Computed values

formula	symmetry	system	method	remark	result
4H-SiC	P63mc	Rh on Si's site, 4H polytype, charge -1, spin 1, on the hexagonal site of Si, about Cs symmetry, nucleus: Si with 4 C at 1.84 to 1.90 Å, 3.1 Å from the atom with the most spin, mean of 2 alike	DFT-HSE06	the ground state is unsure; the isotropic part lacks core polarization	principal ²⁹Si hyperfine value (smallest in size) -10.3 MHz; principal ²⁹Si hyperfine value (middle in size) -10.6 MHz; principal ²⁹Si hyperfine value (largest in size) -12.2 MHz
substitutional carbon (C_O) with additional hydrogen near the a-Al2O3/a-InGaZnO4 heterointerface	-	d_int = 6.3 Å (in a-InGaZnO4, from interface #2)	TASK	one site in one model; shallow levels aren't counted; the passivant doesn't stay bonded at the defect; the defect moves or rebonds away from this site; includes a wider rearrangement of the stack; its depth differs with its charge	stable charge with the Fermi level at the VBM of amorphous InGaZnO4 7 e; stable charge with the Fermi level at the CBM of amorphous InGaZnO4 1 e